Computed values

Q: What does DFT-PBEsol give for orthorhombic Al$_{3}$Ni$_{2}$ [Immm] (+2% biaxial strain parallel to (100))?
A: The density of states within about 0.2 eV of the Fermi level is 0.437 states/eV per atom, the energy relative to the unstrained cell is 7.571 meV/atom and the mean in-plane stress, positive in tension is 4.490 GPa.

Task: estimate the PET-OMat-S (machine-learned potential) result for tetragonal ZrRuCu$_{2}$ [P4/mmm].
Answer: shear modulus (Hill average) 74.51 GPa, Young's modulus (Hill average) 194.8 GPa, elastic constant C11 245.7 GPa, elastic constant C12 152.2 GPa, elastic constant C13 125.1 GPa and elastic constant C33 227.6 GPa

Task: estimate the PET-OMAD-S (machine-learned potential) result for Hf2ZrTiSi2 [Fmm2].
Answer: bulk modulus 123 GPa

Q: What does DFT-PBEsol give for orthorhombic TiFe$_{2}$Co$_{2}$Au [Imm2] (remark: doubtful)?
A: The volume is 12.3 Å³ per atom.

Q: What does DFT-HSE06 give for tetragonal CaMgBiH [P4/nmm] (remark: without LO-TO splitting)?
A: The highest zone-center phonon frequency is 765 cm⁻¹.

Q: What does DFT-r2SCAN give for orthorhombic WTi$_{2}$C$_{3}$ [Amm2]?
A: The density of states within about 0.2 eV of the Fermi level is 0.590 states/eV per atom, the Drude plasma energy (mean over directions) is 2.877 eV and the resistivity times mean free path, ρλ (mean over directions) is 17.16 10⁻¹⁶ Ω m².

Q: What does PET-MAD-S 1.6 (machine-learned potential) give for tetragonal Sc$_{4}$La [I4/m]?
A: The volume is 27.3 Å³ per atom.

Task: estimate the PET-OMat-S+D3(BJ) (machine-learned potential) result for zinc-blende magnesium selenide [F-43m] (+1.6% biaxial strain in (001), no Poisson relaxation).
Answer: energy relative to the unstrained cell 4.124 meV/atom and mean in-plane stress, positive in tension 1.541 GPa